When Cd3MgTe5Zn [Cm] (+1% (001) biaxial strain) is calculated with SevenNet-l3i5 (machine-learned potential), the energy relative to the unstrained cell is 0.978 meV/atom and the mean in-plane stress, positive in tension is 0.450 GPa. When ordered Mg0.375Zn0.625O [Pm] (uniaxially strained by +2% along [001]) is calculated with MACE-MPA-0 (machine-learned potential), the energy relative to the unstrained cell is 1.650 meV/atom and the uniaxial stress, positive in tension is 2.171 GPa. We ran PBEsol on AlAs2In2Sb [Imm2] (-2.4% (010) biaxial strain) and found that its energy relative to the unstrained cell is 11.41 meV/atom and its mean in-plane stress, positive in tension is -2.608 GPa. When BiNaO6Ti2 [P4mm] (+1.5% (001) biaxial strain) is calculated with SevenNet-l3i5+D3(BJ) (machine-learned potential), the energy relative to the unstrained cell is 2.194 meV/atom and the mean in-plane stress, positive in tension is 2.058 GPa. When SSeW [P-6m2] (-2% (0001) biaxial strain) is calculated with PBE+D3(BJ), the energy relative to the unstrained cell is 12.81 meV/atom and the mean in-plane stress, positive in tension is -5.704 GPa. We ran PET-OMat-S (machine-learned potential) on AgGeLiS3 [P2_1] (+2% (001) biaxial strain) and found that its energy relative to the unstrained cell is 3.522 meV/atom and its mean in-plane stress, positive in tension is 1.264 GPa. We ran MACE-MPA-0 (machine-learned potential) on CdHgSSe [R3m] (uniaxially strained by -0.5% along [0001]) and found that its energy relative to the unstrained cell is 0.136 meV/atom and its uniaxial stress, positive in tension is -0.303 GPa. We ran PBEsol on ordered Ge0.5Si2.5C [R3m] (-1% (0001) biaxial strain) (remark: doubtful) and found that its energy relative to the unstrained cell is 2.372 meV/atom. When Li4CaB2O6 [Pnnm] (+3% biaxial strain in the (100) plane, other dimensions held) is calculated with PBE, the energy relative to the unstrained cell is 8.082 meV/atom and the mean in-plane stress, positive in tension is 4.418 GPa. When R8 Ge [R-3] (+2% (0001) biaxial strain) is calculated with PBE, the energy relative to the unstrained cell is 6.830 meV/atom and the mean in-plane stress, positive in tension is 2.414 GPa. When CaMgRb2F6 [Fm-3m] (+1% uniaxial strain along [001]) is calculated with PET-OMat-S (machine-learned potential), the energy relative to the unstrained cell is 0.429 meV/atom and the uniaxial stress, positive in tension is 0.857 GPa. We ran PET-OMat-S+D3(BJ) (machine-learned potential) on Ge3N16Si6Sn3 [P1] (-1.5% (010) biaxial strain) and found that its energy relative to the unstrained cell is 5.906 meV/atom and its mean in-plane stress, positive in tension is -5.188 GPa.